DFT results

MgAg2SiSe4 [No. 121] / PET-OMat-S (machine-learned potential) / volume per atom: 25.8 Å3/atom
MgLa2CrO6 [No. 148], +1.6% biaxial strain parallel to (0001) / DFT (r2SCAN) / volume per atom: 12.0 Å3/atom